With PBEsol+SOC, we obtain for Ti₄NbCu₃ in P4/mmm a calculated Eg of 0.00 eV.